Simulation summary

Formula & Space group & Case & Theory & Defect formation energy [eV] \\
\hline
AlCuTa & Amm2 & neutral tantalum vacancy (VTa) (next to 5 Al, 7 Cu and 4 Ta), relative to the pure elements, supercell of 36 atoms & DFT-r2SCAN & 3.13 \\
GaAlO$_{3}$ & R3c & neutral gallium vacancy (VGa), relative to the pure elements, supercell of 40 atoms & SevenNet-l3i5 (machine-learned potential) & 8.56 \\